vapor-phase conversion of TiI4 and AlCl3 into TiClI3 and AlCl2I by exchange of ligands; ωB97X-D3(BJ); r(Ti–I) of the reacting bond in the first reactant 2.49 Å; Mayer bond index for the Ti-I bond that reacts in the first reactant 1.33; Hirshfeld partial charge on the Ti atom of the first reactant 0.17 e; r(Al-Cl) for the reacting bond of reactant 2 2.07 Å; Mayer bond order of the second reactant's reacting aluminum–chlorine bond 1.27; Hirshfeld atomic charge q(Al) in the second reactant 0.54 e
the gas-phase protolysis TiI4 + HN(CH3)2 → Ti(N(CH3)2)I3 + HI; ωB97X-D3(BJ); r(Ti–I) of the reacting bond in the first reactant 2.49 Å; Mayer bond index for the Ti-I bond that reacts in the first reactant 1.33; Hirshfeld partial charge on the Ti atom of the first reactant 0.17 e; r(H-N) for the reacting bond of reactant 2 1.01 Å; Mayer bond order of the second reactant's reacting hydrogen–nitrogen bond 0.98
vapor-phase conversion of TiI4 and Al(C2H5)3 into Ti(C2H5)I3 and Al(C2H5)2I by exchange of ligands; ωB97X-D3(BJ); r(Ti–I) of the reacting bond in the first reactant 2.49 Å; Mayer bond index for the Ti-I bond that reacts in the first reactant 1.33; Hirshfeld partial charge on the Ti atom of the first reactant 0.17 e; r(Al-C) for the reacting bond of reactant 2 1.96 Å; Mayer bond order of the second reactant's reacting aluminum–carbon bond 1.03; Hirshfeld atomic charge q(Al) in the second reactant 0.57 e